monoclinic ZrO2 in #14, V_O-Sc_Zr complex, charge +2, spin 1/2, on the O site with 3 Zr at a mean 2.09 Å, about C1 symmetry, nucleus: Zr with 7 O at 2.03 to 2.27 Å, 2.22 Å from the atom with the most spin; r2SCAN on HSE06 geometries (remark: the sign means little, as η is near 1); ⁹¹Zr quadrupole coupling constant CQ: 20.8 MHz